Simulation summary

Within r²SCAN shifted to the HSE06 gap, O4 Sn3 (space group P4₂/mbc) is found to have a calculated absorption threshold measured from the band-gap energy of 0.10 eV, a direct absorption onset at α = 10 μm⁻¹ of 3.09 eV, an optical absorption coefficient for vertical transitions at a wavelength of 589 nm of 0.00 per μm and a theoretical maximum power conversion efficiency of a 0.5 μm thick solar cell from direct absorption of 12.3 %.

Within r²SCAN+U+rVV10 shifted to the HSE06 gap, CrO(PO4) (space group P-1) is found to have a calculated absorption threshold measured from the band-gap energy of 0.13 eV, a direct absorption onset at α = 10 μm⁻¹ of 1.94 eV and a theoretical maximum power conversion efficiency of a 0.5 μm thick solar cell from direct absorption of 22.2 %.

Ag2 K2 Te4 Th1 (space group C2/m) was studied in r²SCAN+rVV10 shifted to the HSE06 gap, where its calculated absorption threshold measured from the band-gap energy equals 0.84 eV, its direct absorption onset at α = 10 μm⁻¹ equals 2.67 eV, its optical absorption coefficient for vertical transitions at a wavelength of 589 nm equals 1.7 per μm and its theoretical maximum power conversion efficiency of a 0.5 μm thick solar cell from direct absorption equals 13.1 %.

C₃₀H₃₈O₆ (space group P1̄) was studied in r²SCAN+rVV10 shifted to the HSE06 gap, where its calculated absorption threshold measured from the band-gap energy equals 0.18 eV, its direct absorption onset at α = 10 μm⁻¹ equals 2.83 eV, its optical absorption coefficient for vertical transitions at a wavelength of 589 nm equals 0.00 per μm and its theoretical maximum power conversion efficiency of a 0.5 μm thick solar cell from direct absorption equals 6.2 %.

Ca1 Se4 Y2 (space group Cmcm) was studied in r²SCAN+rVV10 shifted to the HSE06 gap, where its calculated absorption threshold measured from the band-gap energy equals 0.75 eV, its direct absorption onset at α = 10 μm⁻¹ equals 3.14 eV, its optical absorption coefficient for vertical transitions at a wavelength of 589 nm equals 0.00 per μm and its theoretical maximum power conversion efficiency of a 0.5 μm thick solar cell from direct absorption equals 9.1 %.

Within r²SCAN shifted to the HSE06 gap, Fe1 S5 U2 (space group C2/c) is found to have a calculated absorption threshold measured from the band-gap energy of 0.02 eV, a direct absorption onset at α = 10 μm⁻¹ of 1.92 eV, an optical absorption coefficient for vertical transitions at a wavelength of 589 nm of 17 per μm and a theoretical maximum power conversion efficiency of a 0.5 μm thick solar cell from direct absorption of 25.5 %.

Within r²SCAN shifted to the HSE06 gap, Cu1 O1 Se1 Y1 (space group P4/nmm) is found to have a calculated absorption threshold measured from the band-gap energy of 0.05 eV, a direct absorption onset at α = 10 μm⁻¹ of 3.43 eV, an optical absorption coefficient for vertical transitions at a wavelength of 589 nm of 0.00 per μm and a theoretical maximum power conversion efficiency of a 0.5 μm thick solar cell from direct absorption of 12.2 %.

Cl1 I1 Mo1 O2 (space group Cc) was studied in r²SCAN+rVV10 shifted to the HSE06 gap, where its calculated absorption threshold measured from the band-gap energy equals 0.02 eV and its direct absorption onset at α = 10 μm⁻¹ equals 1.26 eV.

Fe1 O12 Sb4 (space group P1) was studied in r²SCAN+U shifted to the HSE06 gap, where its calculated absorption threshold measured from the band-gap energy equals 0.08 eV, its direct absorption onset at α = 10 μm⁻¹ equals 2.61 eV, its optical absorption coefficient for vertical transitions at a wavelength of 589 nm equals 0.00 per μm and its theoretical maximum power conversion efficiency of a 0.5 μm thick solar cell from direct absorption equals 17.2 %.

I6 K2 Te1 (space group P2₁/c) was studied in r²SCAN shifted to the HSE06 gap + SOC, where its calculated absorption threshold measured from the band-gap energy equals 0.13 eV, its direct absorption onset at α = 10 μm⁻¹ equals 2.23 eV, its optical absorption coefficient for vertical transitions at a wavelength of 589 nm equals 2.2 per μm and its theoretical maximum power conversion efficiency of a 0.5 μm thick solar cell from direct absorption equals 20.2 %.

K2Li2PuSe4 (space group C2/m) was studied in r²SCAN+rVV10 shifted to the HSE06 gap, where its calculated absorption threshold measured from the band-gap energy equals 0.24 eV, its direct absorption onset at α = 10 μm⁻¹ equals 2.14 eV, its optical absorption coefficient for vertical transitions at a wavelength of 589 nm equals 8.4 per μm and its theoretical maximum power conversion efficiency of a 0.5 μm thick solar cell from direct absorption equals 23.8 %.

Within r²SCAN shifted to the HSE06 gap + SOC, Pb3CdSe4 (space group R-3m) is found to have a calculated absorption threshold measured from the band-gap energy of 0.35 eV, a direct absorption onset at α = 10 μm⁻¹ of 1.48 eV, an optical absorption coefficient for vertical transitions at a wavelength of 589 nm of 37 per μm and a theoretical maximum power conversion efficiency of a 0.5 μm thick solar cell from direct absorption of 10.7 %.